Computed values

Compound & Symmetry & System & Theory & Electron affinity [eV] \\
\hline
magnesium tin oxide (MgSn$_{2}$O$_{5}$) & No. 63 & (001) facet, 15.3-Å-thick slab & PBE+D3(BJ) & 5.34 \\
indium gallium oxide (InGaO$_{3}$) & No. 148 & (0001) facet, 14.1-Å-thick slab & PBE+D3(BJ) & 4.48 \\